When Mg3ZnTe4 [Cm] is calculated with DFT (LDA), the harmonic mean of the directional hole effective masses is 0.364 m_0.

When Ba2AuO4 [I4/mmm] is calculated with DFT-r2SCAN, the ΔEf is -1.82 eV/atom.

We ran PET-MAD-S 1.6 (machine-learned potential) on Nb3Ru4Ga [R-3m] and found that its ΔEf is -0.41 eV/atom.

We ran DFT (LDA) on HfZrCN (1 0 0) [I-4m2] (4.6 Å thick film) and found that its vacuum work function is 2.69 eV.